Computed values

Compound  Symmetry  Functional  Calculated band gap [eV]  lab value
InSbTe3  R-3m  hybrid DFT (HSE06)  0.24  -
CaMg8Zn15S24  P1  DFT (r2SCAN)  3.25  -
Na2CdSnS4  I-42m  r²SCAN+rVV10  1.94  -
In₃AsTe₃  Cm, no. 8  HSEsol  0.43  -
Bi₂O₂Se  I4/mmm, no. 139  r²SCAN+D4  0.87  -
In₂O₃  Pnma, no. 62  hybrid DFT (HSE06)  1.68  In2O3 (bixbyite, Ia-3): optical gap = 3.71 eV
RbSbF₆  R-3, no. 148  r²SCAN+rVV10  6.25  -
wurtzite MgS  -  HSE06+D3  4.72  -
PdTe7Se32  P1  r²SCAN+rVV10  0.53  -
Ag₂HgI₂  R-3m, no. 166  G0W0 with spin-orbit coupling  2.35  -
LaNi₄(AsO₃)(AsO₅)(AsO₄)  P1, no. 1  r²SCAN+U+rVV10  2.74  -
CuCrAs₂S₆  P-31c, no. 163  r²SCAN+rVV10  0.61  -